Simulation summary

Formula & Method & Remark & Upper bound on log10(k∞/s⁻¹) at 200 °C & Upper bound on log10(k∞/s⁻¹) at 300 °C \\
\hline
gas-phase reaction AlMe2Cl(PH3) → AlMe2Cl + PH3 & a collision-limit estimate on CCSD(T)//PBE0-D3(BJ) & not checked against measurements & 12.1 & 12.9 \\